According to GLLB-SC, Cd2Mg3S3Se3Zn [Cm] (+3% axial strain in the [010] direction) has an electron effective mass of 0.21 m_e. At the PBEsol level, F3Li2Na [P2/m] (-0.5% (010) biaxial strain) shows an electron effective mass of 0.72 m_e. According to PBE+D3(BJ), ordered GaSe0.5S0.5 [P63mc] (+1.5% biaxial (0001) strain at constant perpendicular cell length) has an electron effective mass of 0.15 m_e. According to PBEsol, LiLu2NaO4 [I-4m2] has an electron effective mass of 0.40 m_e. According to AM05, NbO4Y [P-4m2] (remark: doubtful) has an electron effective mass of 0.60 m_e. According to PBE, Al2LuO6Y [I-42m] has an electron effective mass of 0.71 m_e. Experiment gives C (diamond, Fd-3m) at ambient pressure an electron mass of 0.386 m_e (single crystal, conductivity, time-resolved cyclotron resonance). According to PBE, C [Fd-3m] (at 4 GPa) has an electron effective mass of 0.40 m_e. At the PBEsol level, N2SnZr [Ima2] shows an electron effective mass of 0.41 m_e. According to revPBE+D3(BJ), ordered Ge0.5Si0.5O2 [Cmmm] (uniaxially strained by +1.6% along [100], zero transverse strain) has an electron effective mass of 0.34 m_e. At the GFN1-xTB (tight binding) level, Mo2S7SeW2 [P3m1] shows an electron effective mass of 0.88 m_e. At the r²SCAN+D4 level, Ga2AlP2As [P3m1] shows an electron effective mass of 0.37 m_e. At the r²SCAN level, ordered Sc0.5Al0.5N [P4/mmm] (+3% biaxial (100) strain at constant perpendicular cell length) shows an electron effective mass of 0.30 m_e. According to PBEsol, spinel MgRh2O4 [Fd-3m] (+2% biaxial strain in the (111) plane) has an electron effective mass of 0.64 m_e. At the revTPSS level, AlAsGaSb [R3m] shows an electron effective mass of 0.08 m_e. According to r²SCAN, ordered GaP0.4As0.6 [Imm2] has an electron effective mass of 0.08 m_e. At the PBE level, Li2Rb2Se3Te [P3m1] (at 0.5 gigapascals) shows an electron effective mass of 0.42 m_e. According to PBE+D3(BJ), Mo2S5Te3W2 [Cm] (-0.75% (010) biaxial strain) (remark: doubtful) has an electron effective mass of 0.60 m_e. According to PBEsol, O6Pb2SnTi [P4mm] has an electron effective mass of 0.48 m_e. At the PBE level, half-Heusler HfNiSn [F-43m] (-1.5% uniaxial strain along [111]) (remark: doubtful: the gap is so narrow that the bands may be inverted) shows an electron effective mass of 0.52 m_e. According to PBEsol, Ag2NbO6Ta [P4/m] has an electron effective mass of 0.38 m_e. According to PBE+D3(BJ), chalcopyrite InLiS2 [I-42d] has an electron effective mass of 0.30 m_e. At the MS2 level, ClFLi2 [P4/mmm] shows an electron effective mass of 0.54 m_e. At the PBEsol level, SnC [P63mc] shows an electron effective mass of 0.08 m_e. Experimentally, unstrained CSi (phase not stated) has an electron mass of 0.6 m_e (mean value). According to GFN1-xTB (tight binding), 24R-CSi ([0001], [1-100] shear strain component = +1.2%) (remark: doubtful) has an electron effective mass of 0.60 m_e.